| Crystal | Symmetry | System | Method | Remark | Result |
|---|---|---|---|---|---|
| Y₂ScRh₃ | Cmmm, no. 65 | (100) facet, 9.4 Å film | DFT-HSE06 | - | work function Φ 3.68 eV |
| CuPtSb | Cmce, no. 64 | (001) facet, 12.9 Å film | vdW-DF3-opt2 | - | work function Φ 4.89 eV |
| La₆AuAg₂ | P3̄m1, no. 164 | (101̄1) facet, 8.5 Å film | DFT-HSE06 | - | calculated VBM–CBM gap 0.00 eV |
| ordered Sn₀.₅Si₀.₅O₂ | P6₃mc, no. 186 | - | EV93 | - | electron band mass 0.50 m_0 |
| CrPO₅ | - | S_P center in a sheet, 1 in 4 | mBEEF | - | work function Φ 6.56 eV |
| SrCdAsI | R3̄m, no. 166 | isolated sheet, 2 layers | optB88-vdW | - | electron band mass 0.08 m_0 |
| Pd₃Au₃Cu₂ | Immm, no. 71 | (100) facet, 5.9 Å film | PET-MAD-S 1.6 (machine-learned potential) | - | surface formation energy 1.52 J m⁻² |
| Hf₆GaBi₂ | P6̄2m, no. 189 | v_Hf[0] center (12-fold site), 27-atom cell, from the pure elements | r2SCAN+SOC | doubtful: it includes the strain energy of another functional's geometry | formation enthalpy 2.10 eV |
| Mo₄Cr | I4/m, no. 87 | (110) facet, 14.6 Å film | HISS | - | work function Φ 3.89 eV |
| OsAl | - | (110) film, about 11 Å thick | WC | - | density of states N(E) averaged over approximately EF ± 0.2 eV 0.890 states/eV per atom |
| Nb8ReWMo2 | C2/m | - | DFT-r2SCAN | - | density of states N(E) averaged over approximately EF ± 0.4 eV 0.752 states/eV per atom |
| Sn₂Si₅C₆Ge | Cm, no. 8 | Ga_Si center (site 2 of 5), 6.67% Ga | DFT-r2SCAN | - | lattice parameter a 11.17 angstrom; unit cell dimension b 3.204 angstrom; c 10.13 angstrom; average nearest-neighbor distance at the 3-coordinate dopant site 2.022 angstrom; volume change per atom 0.624 % |
| SnSi₃C₂Ge₂ | Pm, no. 6 | Sn_Si[0] center (site 5 of 6), 32-atom cell, from the pure elements | DFT-HSE06 | doubtful: it includes the strain energy of another functional's geometry | formation enthalpy 1.07 eV |
| NiAl12 | Im-3 | neutral Ni vacancy, 52-atom cell | rev-vdW-DF2 | - | density of states N(E) averaged over approximately EF ± 0.4 eV 0.396 states/eV per atom |
| YNi₂Cu₄ | - | slab cut parallel to the (101) plane, about 8 Å thick (on the ordered crystal's own axes), with Ag for the outermost Cu | rev-vdW-DF2 | - | work function Φ 4.82 eV |
| ZnNbF₆ | P312, no. 149 | Nbᵢ[0] center, 24-atom cell | DFT-r2SCAN | - | density of states N(E) averaged over approximately EF ± 0.4 eV 0.524 states/eV per atom |
| Pd₅Se₂ | P1̄, no. 2 | P_Se center, 1 in 8 | DFT-r2SCAN | - | density of states N(E) averaged over approximately EF ± 0.4 eV 0.552 states/eV per atom |
| Lu₄Zr₃O₁₂ | P1̄, no. 2 | v_O[0] center (site 6 of 6), 38-atom cell | DFT-HSE06 | - | average outward displacement of the defect's nearest neighbors 0.012 angstrom; largest atomic shift in the host crystal 0.062 angstrom |
| SrMgZn₂Ge₂ | P3̄m1, no. 164 | (112̄0) facet, 10.7 Å film | DFT-r2SCAN | - | surface formation energy 0.70 J m⁻² |
| Fe₂AgS₃ | Cmce, no. 64 | N_S center (4-fold site), 1 in 12 | DFT-HSE06 | doubtful: the cells may be in different spin or electronic states, so their differences needn't come from the stated change | substitution energy E_sub 1.77 eV |
| Sr₂CuAgZn | Cm, no. 8 | - | HISS | - | density of states N(E) averaged over approximately EF ± 0.4 eV 0.442 states/eV per atom; E_mix (ref. Sr₂Cu₂Zn and Sr₂Ag₂Zn, both Immm) 7.614 meV atom⁻¹ |
| CsRbK₂Pt₂Te₄ | C2, no. 5 | - | DFT-r2SCAN | doubtful | electron band mass 0.47 m_0 |
| SrCuIn3 | I4mm | Zn substituting for Cu, 1 in 5 | DFT-PBEsol | - | density of states N(E) averaged over approximately EF ± 0.4 eV 0.383 states/eV per atom |
| SrIrPdGa2 | P4/nmm | (100) surface, 8.7 Å film | DFT (LDA) | - | calculated VBM–CBM gap 0.00 eV |